Simulation summary

PbGa2MgN4 [I-42m] by r2SCAN -> hole mass (harmonic mean over directions) 0.296 m_e
WC-type HfS, -2.4% biaxial strain in the (11-20) plane by PET-MAD-S 1.6 (machine-learned potential) -> energy relative to the unstrained cell 20.02 meV/atom, mean in-plane stress, positive in tension -8.081 GPa
K4SiGeAs4 [I222] by rev-vdW-DF2 -> volume 30.5 Å³/atom
CaAu2InS4 [I-42m] by r2SCAN+D3(BJ) -> formation energy -0.84 eV/atom
GeSiO4 [Cc] by r2SCAN -> calculated band gap 5.30 eV
LiFeBa2 [R3m] by AM05 (remark: not the ground state) -> magnetic moment 0.59 μB/atom
Pt2TaMg [P4/mmm] by OFR2 -> volume 15.6 Å³/atom
Sn4Ni [I4/mmm], -1.2% biaxial strain in the (001) plane by HSE06 -> calculated band gap 0.00 eV
Zn4AgInSc6 [I4/mmm] by PBEsol -> bulk modulus 83 GPa
Ta2CaO6 [P-31m] by LDA -> calculated smallest direct gap 4.229 eV
Sc2Li2STe3 [C2] by PBEsol -> hole mass (harmonic mean over directions) 2.003 m_e, shear modulus (Hill average) 6.08 GPa, Young's modulus (Hill average) 16.98 GPa, Poisson's ratio (Hill average) 0.397, longitudinal speed of sound in a polycrystal 3.136 km/s
Al3Sc [R-3m], on the lattice of YAl3 by r2SCAN -> mean distance to the nearest neighbour 2.872 Å, mean distance from the Sc site to its 12 nearest neighbours 3.059 Å